crystal; case; method; remark; result
COS adsorption complex on OH-covered amorphous SiO₂, with 4.1 OH groups/nm²; undissociated, 0.69 molecules/nm²; ωB97M-V//r2SCAN+rVV10; "the same calculation in r2SCAN+rVV10 missed its lab check; one small patch, and a learned potential made the glass; the surface is metastable, as it has a lower form"; adsorbate binding energy Eb (more negative = stronger binding) -0.47 eV
AlMe2(OiPr) adsorbed on bare Si(100), with buckled dimers (p(2×2)); undissociated, 0.85 molecules/nm²; ωB97M-V//r2SCAN+rVV10; "the same calculation in r2SCAN+rVV10 missed its lab check; counts from the monomer, though the vapour can be largely dimers; at best metastable, as a reacted form is lower in r2SCAN+rVV10"; adsorbate binding energy Eb (more negative = stronger binding) -2.97 eV
InMe3 adsorbed on 4H-SiC(0001), with one H on each top Si atom; undissociated, 1.02 molecules/nm²; rev-vdW-DF2//r2SCAN+rVV10; not checked against measurements; adsorbate binding energy Eb (more negative = stronger binding) -0.38 eV
EtNH2 adsorbed on bare Mo(110); undissociated, 0.89 molecules/nm²; rev-vdW-DF2; the same calculation in r2SCAN+rVV10 missed its lab check; adsorbate binding energy Eb (more negative = stronger binding) -1.34 eV
HN(CH3)2 adsorbed on Si-terminated Mo3Si(110); -; RPBE//rev-vdW-DF2; the same calculation in rev-vdW-DF2 missed its lab check; "adsorption energy ΔE_ads (exothermic negative) -0.39 eV; formation energy w.r.t. CH₄(g) + NH₃(g) + H₂(g) 1.81 eV"
chlorine adatom on CO-precovered iridium (111) (5.8 × 10¹⁴ CO per cm²); surface cell area 1.03 nm²; rev-vdW-DF2; this method missed its lab check on clean surfaces; "adsorption energy ΔE_ads (exothermic negative) -3.06 eV; change in adsorbate binding energy from the clean surface (positive = weakened, negative = strengthened) 0.16 eV"
AlBr₂Cl/γ-TiAl(110) (Al-terminated); -; RPBE//rev-vdW-DF2; the same calculation in rev-vdW-DF2 missed its lab check; "adsorption energy ΔE_ads (exothermic negative) -1.25 eV; ΔEf [Al(s), HBr(g), HCl(g), H₂(g) reference] -4.15 eV"
Al(CH₃)₃ on Al-terminated RuAl(100) with 6.5 preadsorbed CH₃ per nm²; surface cell area 1.07 nm²; RPBE//rev-vdW-DF2; the same calculation in rev-vdW-DF2 missed its lab check on clean surfaces; adsorption energy ΔE_ads (exothermic negative) 0.53 eV
SiH₃ adsorbate on the clean (0001) surface of cobalt; undissociated, 1.19 molecules/nm²; RPBE; the same calculation in r2SCAN+rVV10 missed its lab check; adsorbate binding energy Eb (more negative = stronger binding) -2.57 eV
adsorbed SiH₃(NiPr₂) on a fluorinated monoclinic ZrO₂ (-111) surface carrying 18.0 F atoms per nm²; undissociated, 0.75 molecules/nm²; ωB97M-V//r2SCAN+rVV10; "not checked against measurements; the surface is metastable, as it has a lower form; a bond of the surface opens"; adsorbate binding energy Eb (more negative = stronger binding) -0.89 eV
SiCl4 adsorbed on bare MgO(100); coverage 0.71 per nm², intact; RPBE-D3//r2SCAN+rVV10; "not checked against measurements; a bond of the surface opens"; adsorbate binding energy Eb (more negative = stronger binding) -1.39 eV
SiF₄ on β-Si₃N₄(0001) with surface coverages of 6.0 NH₂/nm² and 6.0 NH/nm²; undissociated, 0.67 molecules/nm²; ωB97M-V//r2SCAN+rVV10; not checked against measurements; adsorbate binding energy Eb (more negative = stronger binding) -0.77 eV
adsorbed WF₆ on a fluorinated monoclinic HfO₂ (-111) surface carrying 18.3 F atoms per nm²; undissociated, 0.76 molecules/nm²; RPA@PBEsol//r2SCAN+rVV10; "not checked against measurements; the surface is metastable, as it has a lower form; a bond of the surface opens"; adsorbate binding energy Eb (more negative = stronger binding) -0.41 eV
H2Se adsorbed on amorphous Al2O3 with 7.2 OH per nm²; coverage 0.90 per nm², intact; RPBE-D3//r2SCAN+rVV10; "not checked against measurements; one small patch, and a learned potential made the glass; the surface is metastable, as it has a lower form"; adsorbate binding energy Eb (more negative = stronger binding) -0.57 eV
MoO₂Cl₂ on an initially clean (100) surface of TiN; undissociated, 0.86 molecules/nm²; vdW-DF2; the same calculation in r2SCAN+rVV10 missed its lab check; adsorbate binding energy Eb (more negative = stronger binding) -3.79 eV
CH2F2 adsorbed on bare Ge(100), with buckled dimers (p(2×2)); coverage 0.78 per nm², intact; HSE06-D3//r2SCAN+rVV10; the same calculation in r2SCAN+rVV10 missed its lab check; adsorbate binding energy Eb (more negative = stronger binding) -0.27 eV
TiCl4 adsorbed on hydroxylated wurtzite ZnO(0001), with 5.6 bridging OH per nm²; coverage 0.92 per nm², intact; r2SCAN+rVV10; "not checked against measurements; the slab has an unscreened polarization field; a bond of the surface opens"; adsorbate binding energy Eb (more negative = stronger binding) -3.79 eV
HCl on the bare (001) surface of anatase TiO₂; undissociated, 0.78 molecules/nm²; r2SCAN+rVV10; "not checked against measurements; the real surface's reconstruction is left out; at best metastable, as a reacted form is lower in r2SCAN+rVV10; a bond of the surface opens"; adsorbate binding energy Eb (more negative = stronger binding) -0.43 eV
H(ads) on bare GaN(10-10), atomic adsorption; coverage of 1.01 × 10¹⁴ cm⁻²; rev-vdW-DF2//r2SCAN+rVV10; not checked against measurements; "adsorbate binding energy Eb (more negative = stronger binding) -3.15 eV; adsorption energy E_ads, with ½ E(H₂) as the adsorbate reference -0.72 eV"
adsorption of NH₂ on bare hexagonal La₂O₃(0001); undissociated, 0.83 molecules/nm²; RPBE-D3//r2SCAN+rVV10; not checked against measurements; adsorbate binding energy Eb (more negative = stronger binding) -0.62 eV
BuSH adsorbed on bare cubic TaN(100), distorted; undissociated, 0.65 molecules/nm²; vdW-DF2; "the same calculation in r2SCAN+rVV10 missed its lab check; the thin slab distorts; the surface is metastable, as it has a lower form"; adsorbate binding energy Eb (more negative = stronger binding) -0.92 eV
Ru(PhEt)(chd) adsorbed on Ru(0001) precovered with 5.0 O per nm²; 1.59 nm² cell, PhEt: ethylbenzene, chd: 1,3-cyclohexadiene; r2SCAN+rVV10//rev-vdW-DF2; the same calculation in rev-vdW-DF2 missed its lab check on clean surfaces; "adsorption energy ΔE_ads (exothermic negative) -2.22 eV; change in adsorbate binding energy from the clean surface (positive = weakened, negative = strengthened) 0.18 eV"
F adatom on Al/Ir-terminated IrAl(110); -; optB88-vdW//rev-vdW-DF2; the same calculation in rev-vdW-DF2 missed its lab check; "adsorption energy ΔE_ads (exothermic negative) -4.59 eV; E_form using HF gas and H₂ gas as references -0.80 eV"
pyrrole adsorbed on bare Rh(111); undissociated, 1.01 molecules/nm²; r2SCAN+rVV10; this method missed its lab check; adsorbate binding energy Eb (more negative = stronger binding) -2.38 eV
BF₃ on Si₀.₅Ge₀.₅(100)-(2×1):H, one H on every dimer atom; undissociated, 0.82 molecules/nm²; HSE06-D3//r2SCAN+rVV10; "not checked against measurements; one random arrangement of the alloy"; adsorbate binding energy Eb (more negative = stronger binding) -0.20 eV
TiCl4 adsorbed on AlN(10-10), with one OH on each top Al and one H on each top N; coverage 1.08 per nm², intact; ωB97M-V//r2SCAN+rVV10; "not checked against measurements; the surface is metastable, as it has a lower form"; adsorbate binding energy Eb (more negative = stronger binding) -1.79 eV
TiCl3 adsorbed on Al-terminated Al3Ti(110); -; RPBE//rev-vdW-DF2; the same calculation in rev-vdW-DF2 missed its lab check; "adsorption energy ΔE_ads (exothermic negative) -1.54 eV; formation energy (reference species: Ti(s), HCl(g), H₂(g)) -4.37 eV"